First-principles data

Compound & Case & Theory & Remark & Energy difference from the polar Pca2_1 film, E − E_film(Pca2_1) [meV per formula unit] \\
\hline
HfO2 (polar orthorhombic Pca2₁) doped with In on 6.25% of the cation sublattice and charge-balanced by vacancies on 1.56% of O sites & in-plane lattice fixed to the polar phase's (001) plane at 0% biaxial strain, most stable orientation of this phase, one Hf30In2O63 special quasirandom structure & HSE06 on r²SCAN+rVV10 geometries & not checked against measurements & 0.0 \\
P42/nmc-phase Hf0.5Zr0.5O2 whose cation sites are 12.5% Gd and whose O sites are 3.12% vacant, the vacancies compensating the dopant & in-plane lattice fixed to the polar phase's (111) plane at 0% biaxial strain, most stable orientation of this phase, one Hf14Zr14Gd4O62 special quasirandom structure & r2SCAN meta-GGA & the same calculation in r2SCAN+rVV10 missed its lab check; the tetragonal cell is distorted, and is tetragonal only on average; nearer to cubic than to tetragonal & -15.0 \\
polar orthorhombic (Pca21) Hf0.5Zr0.5O2 with Ba on 3.12% of the cation sites and compensating vacancies on 1.56% of the O sites & clamped to the polar phase's (001) plane at -3% biaxial strain, in its own lowest orientation, one quasi-random Zr16Hf15BaO63 cell & r2SCAN meta-GGA & not checked against measurements & -58.9 \\
HfO2:La (6.25 cat%) in the monoclinic P21/c phase with compensating V_O on 1.56% of sites & in-plane lattice fixed to the polar phase's (001) plane at +3% biaxial strain, most stable orientation of this phase, one Hf30La2O63 special quasirandom structure & HSE06 on r²SCAN+rVV10 geometries & not checked against measurements & -88.8 \\
monoclinic (P21/c) HfO2 with Y on 6.25% of the cation sites and Ta on 6.25% of the cation sites & clamped to the polar phase's (001) plane at +2% biaxial strain, in its own lowest orientation, one quasi-random Hf28Y2Ta2O64 cell & r2SCAN meta-GGA & not checked against measurements & -86.2 \\
polar orthorhombic (Pca21) Hf0.5Zr0.5O2 with Ga on 12.5% of the cation sites and compensating vacancies on 3.12% of the O sites & clamped to the polar phase's (001) plane at -2% biaxial strain, in its own lowest orientation, one quasi-random Hf14Zr14Ga4O62 cell & r2SCAN meta-GGA & not checked against measurements & -19.0 \\
P42/nmc-phase Hf0.5Zr0.5O2 whose cation sites are 12.5% Sc and whose O sites are 3.12% vacant, the vacancies compensating the dopant & in-plane lattice fixed to the polar phase's (111) plane at -2% biaxial strain, most stable orientation of this phase, one Hf14Zr14Sc4O62 special quasirandom structure & r2SCAN meta-GGA & the same calculation in r2SCAN+rVV10 missed its lab check; the polar phase is strongly distorted; the tetragonal cell has distorted in this method & -4.5 \\
monoclinic (P21/c) HfO2 with N on 3.12% of the anion sites and compensating vacancies on 1.56% of the O sites & clamped to the polar phase's (111) plane at 0% biaxial strain, in its own lowest orientation, Hf32O61N2 cell & r²SCAN+rVV10 & not checked against measurements; the monoclinic phase is strongly distorted & 41.1 \\